Mg3MnO2(BO3)2 (space group C2/m) was studied in HSE06 hybrid DFT, where its electronic permittivity equals 3.85, its refractive index equals 1.96, its birefringence equals 0.290, its reflectance below the gap equals 0.106 and its electronic polarisability equals 15.2 Å³ per formula unit.